Calculated properties

Q: What does DFT-r2SCAN give for BGaP4Sb2 (Pm, no. 6)?
A: The formation energy is -0.07 eV/atom.

Task: estimate the MACE-MPA-0 (machine-learned potential) result for AgPd2Zn6 (P-62m, no. 189).
Answer: formation energy -0.24 eV/atom

Task: estimate the DFT-r2SCAN result for CGe3Sn4 (P3m1, no. 156).
Answer: formation energy 0.44 eV/atom

Task: estimate the MACE-MPA-0+D3(BJ) (machine-learned potential) result for LiH4WNS4 (I-4).
Answer: formation energy -0.66 eV/atom

Task: estimate the r²SCAN+D3(BJ) result for zirconium(IV) bromide (P2/c, no. 13).
Answer: formation energy -1.82 eV/atom
Experimentally, ZrBr4 (Pa-3) has a formation enthalpy of -760.7 kJ/mol (single crystal, 298.15 K, solution calorimetry).

Task: estimate the DFT-HSE06 result for Mg3Rh4Ti (P4/mmm, no. 123).
Answer: formation energy -0.84 eV/atom

Task: estimate the DFT-HSE06 result for Au2InPd (I-4m2, no. 119) (remark: doubtful: it includes the strain energy of another functional's geometry).
Answer: formation energy -0.37 eV/atom

Q: What does DFT (LDA) give for N3WZr2 (Immm, no. 71) (remark: doubtful: it includes the strain energy of another functional's geometry)?
A: The formation energy is -1.78 eV/atom.

Task: estimate the MACE-MPA-0 (machine-learned potential) result for Ge2PdYZn (I-4m2, no. 119).
Answer: formation energy -0.65 eV/atom

Task: estimate the DFT-PBEsol result for In2NiZr6 (P-62m, no. 189).
Answer: formation energy -0.30 eV/atom

Task: estimate the DFT-PBEsol result for HfSnTiZr (P4mm, no. 99).
Answer: formation energy -0.26 eV/atom

Q: What does DFT-HSE06 give for Al6CuIr (P4/mmm, no. 123) (remark: doubtful: it includes the strain energy of another functional's geometry)?
A: The formation energy is -0.31 eV/atom.